monoclinic Mg3Cd3Se5Te (Cm) by PET-MAD-S 1.6+D3(BJ) (machine-learned potential) -> Debye temperature derived from elastic moduli 204.7 K
orthorhombic Ga4CoIrSc2 (Amm2) by DFT (PBEsol) -> Debye temperature derived from elastic moduli 306.1 K
Na2Li2PbSb2 (R-3m) by DFT (PBEsol) -> Debye temperature derived from elastic moduli 227.8 K
Na2TiNi2S4 (C2/m) by DFT (PBEsol) -> Debye temperature derived from elastic moduli 362.5 K
tetragonal PtPd2Yb (P4/mmm) by PET-OMat-S (machine-learned potential) -> Debye temperature derived from elastic moduli 270.6 K
cubic GaIn3Se4 (Pm-3m) by DFT (PBEsol) (remark: doubtful) -> Debye temperature derived from elastic moduli 223.7 K
orthorhombic Al3PtSr (Fmm2) by HSE06 hybrid DFT -> Debye temperature derived from elastic moduli 314.1 K
tetragonal CoNbTi2 (P4/mmm) by DFT (PBEsol) -> Debye temperature derived from elastic moduli 333.2 K
orthorhombic Zn2AuTa (Cmmm) by DFT (PBEsol) -> Debye temperature derived from elastic moduli 267.0 K
Nb4Se3S3 (Pm) by DFT (PBEsol) -> Debye temperature derived from elastic moduli 355.3 K
SrIr (Pnma) by PET-OMat-S (machine-learned potential) -> Debye temperature derived from elastic moduli 178.5 K
monoclinic ZnMgSi2Sb2As2 (C2) by HSE06 hybrid DFT -> Debye temperature derived from elastic moduli 304.9 K
K4AuCuAs2 (C2/m) by r2SCAN meta-GGA -> Debye temperature derived from elastic moduli 185.4 K
tetragonal Rb2TeCl4I2 (I4/m) by DFT (PBEsol) -> Debye temperature derived from elastic moduli 113.2 K
orthorhombic Ta2MgSe4 (Pnnm) by r2SCAN meta-GGA -> Debye temperature derived from elastic moduli 303.3 K
monoclinic GaBi3O6 (P2_1/c) by r2SCAN meta-GGA -> Debye temperature derived from elastic moduli 327.8 K
monoclinic Ag2MgSiTe2S2 (C2) by r2SCAN meta-GGA -> Debye temperature derived from elastic moduli 204.0 K
triclinic SrSbVO5 (P-1) by PET-OMat-S+D3(BJ) (machine-learned potential) -> Debye temperature derived from elastic moduli 320.1 K
orthorhombic PbCd2Sn2SeTe4 (Cmmm) by PET-OMAD-S (machine-learned potential) -> Debye temperature derived from elastic moduli 185.8 K
CdInGaSiAs4 (I-4) by HSE06 hybrid DFT -> Debye temperature derived from elastic moduli 302.8 K
trigonal La2Sr (P-3m1) by DFT (PBEsol) -> Debye temperature derived from elastic moduli 140.9 K
Ti3MoSi4 (Cmc21) by DFT (PBEsol) -> Debye temperature derived from elastic moduli 609.1 K
monoclinic Cu2Ca4S5O (C2/m) by MACE-MPA-0 (machine-learned potential) -> Debye temperature derived from elastic moduli 350.6 K
orthorhombic CdPb2Se2Te (Immm) by DFT (PBEsol) -> Debye temperature derived from elastic moduli 181.6 K